Simulation summary

V2Co3Ni3 (Pmmm); r2SCAN meta-GGA; mean net atomic charge of V from Bader analysis 1.12 e; mean net atomic charge of Co from Bader analysis -0.30 e; mean net atomic charge of Ni from Bader analysis -0.45 e